DFT results

Crystal, System, Method, Remark, Result
grain-boundary diffusion of Ru in the fcc Ir Σ5 (001) twist boundary, -, PBEsol, the same calculation in r2SCAN missed its lab check, "relative energy of substitutional Ru, referenced to the most stable Ru state there 0.00 eV; energy of the Ru–vacancy complex on Ir sites above the most stable Ru configuration there 1.40 eV; ΔE of the Ru interstitial or interstitialcy vs. the most stable Ru configuration there 2.71 eV"
gallium(III) nitride, "Va_N–Mn_Ga, charge +3, spin 2, about Cs symmetry, nucleus: Ga with 4 N at 1.93 to 1.99 Å, 3.12 Å from the atom with the most spin, mean of 2 alike", DD-PBE0 on HSE06 geometries, -, e²qQ/h for ⁶⁹Ga 14.2 MHz; spin density integrated over the atom's Voronoi cell 0.009 electrons
pristine monoclinic HfO2(-111), "surface O atom (bonded to 2 Hf, and to Ti of the adsorbate; level with the adsorbate-free surface's top heavy atom; one of 2 alike) beside the adsorbed product of the step TiCl3* → TiCl2* + Cl* (earlier: TiCl4 dissociates at its bond to Cl), adsorbed at an areal density of 0.76/nm²", PBEsol ΔSCF on r²SCAN+rVV10 geometries, "its lab check passed, but had no case like this; the product may have lower forms", "O 1s binding energy (referenced to the vacuum level of the adsorbate-free surface, calibrated to one measured line) 536.27 eV; XPS chemical shift of O 1s from the substrate component 0.62 eV"
a-InGaZnO (In:Ga:Zn = 3:2:1), "O atom (bonded to 3 In; 3.96 Å from the defect) at interstitial H (charge -1; as H on metal; nearest metals Ga at 1.5 Å, In at 2.3 Å, Ga at 3.4 Å, Ga at 3.7 Å and Zn at 3.8 Å)", HSE06 on r²SCAN geometries, such values missed their lab check; a learned potential made the glass; usually not the lowest form at this charge; includes a lasting rearrangement of the glass, ¹⁷O NMR quadrupolar coupling parameter C_Q 6.71 MHz